## YIrSe3 [Pnma]
HSE06+D3 results
computed smallest direct band-gap energy Eg,dir: 1.25 eV
computed electronic band gap Eg with SOC included: 1.22 eV
ρ_calc: 8.69 g/cc
formation energy ΔEcp relative to the most competing phases: 18 meV per atom

## Cs3ReO5 [P212121]
r2SCAN0 results
computed smallest direct band-gap energy Eg,dir: 5.49 eV
ρ_calc: 4.85 g/cc
formation energy ΔEcp relative to the most competing phases: 35 meV per atom